{"compound": "K", "space_group": "Cmcm", "system": "r2SCAN structure, axes a < b < c", "method": "LAK + Boltzmann transport with a constant mean free path", "remark": "not checked against measurements; in the main functional it relaxed into a higher symmetry", "Δρ_⊥/ρ_0 (orbital, averaged over three axes, Bλ = 100 T·nm) [%]": 0.60, "Δρ_⊥/ρ_0 (orbital, averaged over three axes, Bλ = 1000 T·nm) [%]": 8.3, "longitudinal orbital MR (three-axis average, field × mean free path = 100 T nm) [%]": 0.004, "longitudinal orbital MR (three-axis average, field × mean free path = 1000 T nm) [%]": 0.007}
{"compound": "gas-phase electron-impact dissociative ionization SnF₄(CO) + e⁻ → F⁺ + SnF₃(CO) + 2e⁻", "method": "B2GP-PLYP-D3(BJ)//ωB97X-D3(BJ)", "remark": "not checked against measurements", "thermochemical threshold E_th(0 K) [eV]": 22.00}
{"compound": "reaction Ru(EtCp)(dmpd)(g) + 14 (CH3)2NNH2(g) → Ru(s) + 14 CH3NCH2(g) + 14 HCN(g) + 24 H2(g)", "system": "dmpd: 2,4-dimethylpentadienyl", "method": "RPBE//rev-vdW-DF2", "remark": "this method missed its lab check, putting depositions too far uphill", "reaction energy from total electronic energies [eV]": 20.36, "ΔG_rxn (200 °C, each gas at 1 bar) [eV]": -12.31, "ΔG_rxn (300 °C, each gas at 1 bar) [eV]": -17.66, "ΔG_rxn (400 °C, each gas at 1 bar) [eV]": -23.10}
{"compound": "complex between the products Co(CH₃O)(CO)₃ and CH₃CHCH₂ of the gas-phase Co(CH₂CHCH₂)(CO)₃ + CH₃OH protolysis", "system": "in the singlet electronic state", "method": "PBE0-D3(BJ)//ωB97X-D3(BJ)", "remark": "not checked against measurements", "enthalpy relative to the separated reactants at 298 K [kJ/mol]": 25.1}
{"compound": "intermetallic Y₃Ir", "space_group": "No. 62", "system": "r2SCAN-optimized geometry with lattice parameters c < a < b", "method": "r2SCAN", "specific Sharvin conductance, (111) plane [×10¹⁵ S/m²]": 0.234}
{"compound": "amorphous In-Ga-Zn oxide (In:Ga:Zn = 2:2:1)", "system": "28 In atoms, defect-free, quenched sample 5", "method": "r2SCAN with semicore states", "remark": "such values missed their lab check, which had only other elements; a learned potential made the glass", "site-averaged absolute value of C_Q for ¹¹⁵In (all In sites) [MHz]": 208, "mean absolute ¹¹⁵In quadrupolar coupling constant C_Q over the 16 sites coordinated by 5 O atoms [MHz]": 231, "mean absolute ¹¹⁵In quadrupolar coupling constant C_Q over the 12 sites coordinated by 6 O atoms [MHz]": 178}
{"compound": "the reaction OBO* → BO* + O* on Mo(321)", "method": "rev-vdW-DF2", "remark": "not checked against measurements", "surface reaction energy ΔE, each adsorbate in its own cell [eV]": -0.14}
{"compound": "monoclinic hafnium oxide", "system": "interstitial ruthenium, charge +3, spin 1/2, about Ci symmetry, nucleus: Hf with 7 O at 2.03 to 2.22 Å, 3.0 Å from the atom with the most spin, mean of 2 alike", "method": "DD-PBE0 on HSE06 geometries", "integrated spin magnetization in the atom's Voronoi volume [electrons]": 0.000}
{"compound": "GaF3(01-12) at its fivefold site", "system": "top Ga atom (originally bonded to 5 F) carrying 3 Cl (the surface has 3 F fewer), 2.01 nm² cell", "method": "r2SCAN+rVV10", "remark": "a state may be metastable", "atoms-in-molecules (AIM) Bader charge of Ga [e]": 1.88, "Σq_Bader over the ligands [e]": -1.62, "outward shift of the Ga atom [angstrom]": 2.45, "shortest Ga–surface bond length [angstrom]": 1.86, "residual coordination number of the Ga atom to the surface": 2}
{"compound": "the reaction MoO(OH)Cl2* → MoOCl2* + OH* on Si-terminated tetragonal MoSi2(112)", "method": "RPBE//rev-vdW-DF2", "remark": "this method puts whole depositions too far uphill", "surface reaction energy ΔE, each adsorbate in its own cell [eV]": -0.80}
{"compound": "F in place of O at the 180° domain wall on (11-20) in R3c LiNbO3", "system": "the Y wall, charge +1, defect at (0.625, 0.875, 0.25) of the non-polar parent's rhombohedral cell, one defect per 82 Å² of wall", "method": "HSE06 on r2SCAN+rVV10 geometries", "remark": "not checked against measurements; uncorrected for its images' field, which can attract the wall", "binding energy between defect and domain wall, E_b > 0 for attraction [eV]": 0.207, "absolute difference in defect energy between the two domains [eV]": 0.020}
{"compound": "4H-silicon carbide", "space_group": "No. 186", "system": "complex of interstitial oxygen and boron incorporated on the carbon sublattice, 4H polytype, charge +2, spin 1/2, on the quasi-cubic site of C, about Cs symmetry, nucleus: C with 4 Si at 1.85 to 1.90 Å, 2.87 Å from the atom with the most spin, mean of 2 alike", "method": "PBEsol on HSE06 geometries", "¹³C isotropic hyperfine parameter a_iso [MHz]": 3.31, "dipolar ¹³C hyperfine coupling constant T (A∥ = a_iso + 2T) [MHz]": 4.59, "integrated spin magnetization in the atom's Voronoi volume [electrons]": 0.041}
{"compound": "gas-phase reaction TaF4(OiPr) → TaHF4 + Me2CO", "method": "ωB97M(2)//ωB97M-V", "remark": "not checked against measurements; the saddle lies below the separated products", "single-step enthalpy barrier at 298 K [kJ/mol]": 161.0}
{"compound": "Zr2Ni2Sn", "space_group": "P4/mbm", "method": "LAK", "remark": "not checked against measurements; the lattice has imaginary phonons at 295 K in one or more functionals", "specific Sharvin conductance, (001) plane [×10¹⁵ S/m²]": 0.714, "specific Sharvin conductance, (100) plane [×10¹⁵ S/m²]": 0.260, "specific Sharvin conductance, (110) plane [×10¹⁵ S/m²]": 0.247, "specific Sharvin conductance, (101) plane [×10¹⁵ S/m²]": 0.653, "specific Sharvin conductance, (111) plane [×10¹⁵ S/m²]": 0.606, "direction-averaged specific Sharvin conductance [×10¹⁵ S/m²]": 0.439}
{"compound": "amorphous InGaZnO4", "system": "O atom (bonded to 2 In, 1 Ga and 1 Zn; 3.91 Å from the defect) at an O vacancy holding one H (charge -1; as H on metal; the missing O was bonded to 1 In, 1 Ga and 1 Zn; nearest metals In at 1.8 Å, Zn at 1.9 Å, Ga at 2.1 Å, In at 2.7 Å and In at 3.5 Å)", "method": "r2SCAN", "remark": "such values missed their lab check; a learned potential made the glass; it may ionize in a larger cell; metals trap two of the electrons, and in HSE06 such forms are almost never as stable as charge +1", "¹⁷O C_Q [MHz]": -2.22, "electric-field-gradient (EFG) asymmetry η": 0.39}
{"compound": "polar orthorhombic (Pca2_1) ZrO₂, Ta on 12.5% of cation sites, compensating cation vacancies on 3.12% of cation sites", "system": "zero stress, single Zr₂₇Ta₄O₆₄ SQS, single domain, axis 1 ∥ long axis, axis 3 ∥ P (fluorite reference)", "method": "r2SCAN", "remark": "not checked against measurements", "piezoelectric tensor component d33 [pm/V]": -3.3, "piezoelectric tensor component d31 [pm/V]": -5.5, "piezoelectric tensor component d32 [pm/V]": -2.8, "piezoelectric tensor component d15 [pm/V]": -3.9, "piezoelectric tensor component d24 [pm/V]": 11.8, "thin-film piezoelectric coefficient d33,f along c, substrate-clamped [pm/V]": -5.59}
{"compound": "As in place of one Ir atom 2.2 Å below the Ir(111) surface", "method": "rev-vdW-DF2", "remark": "this method missed its lab check on pure metals", "substitution energy E_sub with AsH₃ gas minus 3/2 H₂ as the As reservoir and solid Ir as the Ir reservoir [eV]": 0.42, "energy of the impurity at this site relative to the same kind of site 4.4 Å deep (negative means more stable here) [eV]": -0.32}
{"compound": "gaseous SnBrI3", "system": "name: bromotriiodotin", "method": "B2GP-PLYP-D3(BJ)//ωB97X-D3(BJ)", "remark": "not checked against measurements", "vertical ionization energy [eV]": 9.68, "adiabatic ionization energy [eV]": 9.21, "adiabatic electron affinity EA_ad [eV]": 2.75}
{"compound": "the reaction cyclo[CH2CH2CHCHCH]* → CpH* + H* on Si-terminated TaSi2(10-12)", "method": "r2SCAN+rVV10//rev-vdW-DF2", "remark": "not checked against measurements", "surface reaction energy ΔE, each adsorbate in its own cell [eV]": 0.22}
{"compound": "bond-switch-generated a-SiO₂ of normal density", "system": "one CO2 molecule, at one cell's bottleneck, in a ring of 8 Si and 8 O atoms, centred 2.42 Å from the nearest atom of the undisturbed glass, closest contact O to O 2.63 Å, at the transition state", "method": "r2SCAN+rVV10", "remark": "the glass is a bond-switching model", "7th highest harmonic frequency of the guest (host atoms fixed) [cm^-1]": 140, "8th highest harmonic frequency of the guest (host atoms fixed) [cm^-1]": 70}
{"compound": "neutral complex [Pd(C₃H₂O₄)(H₂O)₂] in water", "system": "square planar, singlet, ligand bound by 2 carboxyl O; ligand, in any protonation state: malonate", "method": "ωB97M-V/SMD//B3LYP-D4 with 12 explicit outer waters", "intrinsic atomic orbital charge summed over the explicit outer waters [e]": 0.07}
{"compound": "oxygen vacancy near the a-Al₂O₃/a-InGaZnO₄ interface", "system": "2.5 Å into the amorphous InGaZnO4 from interface 2, total charge +1, reaction: H in the O vacancy → the vacancy + H on a nearby anion", "method": "HISS", "remark": "one path at one site in one model; a doubtful saddle; an end point may not be fully relaxed; may include a change elsewhere in the stack; no saddle lies above both ends; more than one step, with one saddle converged; the path dips below its start; not checked against measurements", "activation energy of the forward reaction [eV]": 1.22}
{"compound": "clean MgO(100) surface", "system": "surface Mg atom (bonded to 5 O, and to N of the adsorbate; 0.1 Å above the adsorbate-free surface's top heavy atom) beside intact adsorbed SiMe3(NMe2), 0.71 nm⁻² coverage", "method": "HSE06 ΔSCF on r2SCAN+rVV10 geometries", "remark": "its lab check passed, but had no case like this; its calibration, in a metal, may not carry over", "Mg 2p3/2 binding energy (referenced to the vacuum level of the adsorbate-free surface, calibrated to one measured line) [eV]": 53.70}
{"compound": "rutile TiO2 with 2 Y for Ti and 1 O vacancy in 8 formula units", "system": "lowest arrangement found, (001) film at -2% biaxial strain, space group Imm2, the ideal rutile cell's axes a ≤ b", "method": "PBEsol", "remark": "not checked against measurements", "unit-cell edge length a [angstrom]": 4.662, "b lattice parameter [angstrom]": 4.662, "c [angstrom]": 3.173, "V_f.u. [Å3]": 34.27, "maximum deviation of the cell angles from 90° [deg]": 6.3}
{"compound": "the reaction CH2C* → CHC* + H* on N-terminated ε-TaN(10-11)", "method": "harmonic transition-state theory on RPBE//rev-vdW-DF2", "decadic logarithm of the forward rate coefficient in s⁻¹ at 200 °C": 4.4, "decadic logarithm of the forward rate coefficient in s⁻¹ at 300 °C": 5.9, "decadic logarithm of the forward rate coefficient in s⁻¹ at 400 °C": 6.9, "log10(k_rev/s⁻¹) at 300 °C, per site at unit coverages": 3.8}
{"compound": "Hf₀.₅Zr₀.₅O₂ in the antipolar Pbca structure, dual-substituted on the cation sublattice with 12.5% Lu and 12.5% Nb", "system": "zero stress, one Hf₁₂Zr₁₂Lu₄Nb₄O₆₄ special quasirandom structure (SQS)", "method": "r2SCAN+rVV10", "average effective coordination number of Nb": 6.6, "average length of bonds to Nb [angstrom]": 2.048, "average effective coordination number of O": 3.4, "average length of bonds to O [angstrom]": 2.131}
{"compound": "pre-reactive complex in the gas-phase reaction of MoOF₄ with HOSiH₂OSiH₂OH to give MoO(OSiH₂OSiH₂OH)F₃ and HF", "system": "singlet; second reactant: a molecular model of a pair of neighbouring silanols; surface modeled: silica", "method": "ωB97X-D3(BJ)", "r_H–F (bond formed during the reaction) [angstrom]": 2.65, "Mayer bond order of the H–F bond formed in the reaction": 0.00}
{"compound": "a shorted capacitor of wurtzite GaN (0001) between Pd(111) electrodes", "system": "8 cation planes thick, fcc Pd strained to fit the film, abrupt single-domain model", "method": "PBEsol with a finer k-mesh on r2SCAN+rVV10 geometries", "remark": "the same calculation in HSE06 missed its lab check; in GaN, electron barriers came out too high and hole barriers too low", "electron injection barrier at the electrode from which the polarization points away [eV]": 1.26, "electron barrier height for polarization directed toward the interface [eV]": 1.07, "p-type SBH (polarization away from the interface) [eV]": 0.66, "hole injection barrier at the electrode to which the polarization points [eV]": 0.84}
{"compound": "amorphous Ga-Zn mixed oxide with a molar Ga-to-Zn ratio of 1:5", "system": "O vacancy (charge +1; the missing O was bonded to 4 Zn; nearest metals Zn at 1.5 Å, Zn at 2.0 Å, Zn at 2.0 Å, Zn at 2.9 Å and Zn at 3.5 Å)", "method": "r2SCAN", "remark": "not checked against measurements; a learned potential made the glass; this form is never the stable one in HSE06", "root-mean-square width of the entire electron spin resonance spectrum arising from indium, gallium and hydrogen hyperfine interactions [mT]": 0.4, "residual In, Ga and H hyperfine-induced ESR width without the dominant nucleus (SD of the full spectrum about its centre) [mT]": 0.2, "PR_spin (fraction of cell, ≈150 atoms)": 0.085}
{"compound": "substitutional Mg on the Ta site in amorphous TaC", "system": "average over sites", "method": "r2SCAN", "remark": "a learned potential made the glass", "atoms-in-molecules (AIM) charge on Mg [e]": 1.67, "Bader region volume of the Mg atom [Å3]": 5.2, "Mg magmom [Bohr magnetons]": 0.0, "shortest Mg–X distance (X = any atom) [angstrom]": 2.25}
{"compound": "GaN (gallium nitride)", "system": "complex of the nitrogen self-interstitial and the nitrogen self-interstitial, charge +1, spin 1/2, about C1 symmetry, nucleus: N with 2 N at 1.34 to 1.40 Å and 1 Ga at 1.87 Å, part of the defect and with the most spin, mean of 2 alike", "method": "HSE06", "site-projected net spin of p character (PAW sphere) [electrons]": 0.268}
{"compound": "aqueous [PdCl₂(OH)(H₂O)]⁻ ion", "system": "S = 0 state in square-planar geometry", "method": "ωB97M-V/SMD//B3LYP-D4 with 12 explicit outer waters", "intrinsic atomic orbital charge summed over the explicit outer waters [e]": -0.19}